GGA-PBEsol predicts that Co5Ag6Au in P3m1 (remark: doubtful) has a magnetic moment of 0.45 μB per atom.
GGA-PBEsol gives anatase TiO2 in I41/amd (at 12 GPa) a change in volume of -6.113 %.